Simulation summary

DFT (LDA) run on Mo3S4Se2 [P3m1] (remark: doubtful: it includes the strain energy of another functional's geometry) finished: formation enthalpy = -0.70 eV/atom
PET-OMat-S (machine-learned potential) run on MgNb2B6 [P6/mmm] finished: formation enthalpy = -0.53 eV/atom
rev-vdW-DF2 run on CaRuCdH6 [Cm] finished: formation enthalpy = -0.31 eV/atom
MACE-MPA-0 (machine-learned potential) run on CdMn4Se4Te [Cm] (remark: not the ground state) finished: formation enthalpy = -0.41 eV/atom
DFT-r2SCAN run on Ga4InAs5 [I-4m2] finished: formation enthalpy = -0.43 eV/atom
DFT-HSE06 run on Ta2Ru3IrAl2 [P4mm] (remark: doubtful: it includes the strain energy of another functional's geometry) finished: formation enthalpy = -0.86 eV/atom
DFT-HSE06 run on BaRuP [P4/nmm] finished: formation enthalpy = -1.02 eV/atom
DFT-r2SCAN run on CsRbLi2S2 [P4mm] finished: formation enthalpy = -1.40 eV/atom
DFT-HSE06 run on Ca2Au2SeTeF2 [P4mm] finished: formation enthalpy = -1.93 eV/atom
DFT-HSE06 run on PdAuO2 [R-3m] finished: formation enthalpy = 0.37 eV/atom
DFT-PBEsol run on SnSi3S8 [P-4] finished: formation enthalpy = -0.58 eV/atom
r2SCAN+SOC run on HfSi [P6_3/mmc] finished: formation enthalpy = -0.21 eV/atom; vs experimental value: HfSi (Pnma): formation enthalpy -34 kcal/mol (298 K, listed as formation energy)
rVV10 run on Sn7C [Cm] (remark: doubtful: it includes the strain energy of another functional's geometry) finished: formation enthalpy = 0.43 eV/atom
MACE-MPA-0 (machine-learned potential) run on LiZn2GaS4 [I-42m] finished: formation enthalpy = -0.93 eV/atom
DFT-r2SCAN run on Hf2Ti2CN [Cmmm] finished: formation enthalpy = -1.08 eV/atom
optB86b-vdW run on BaZnSi3 [I-4m2] finished: formation enthalpy = -0.22 eV/atom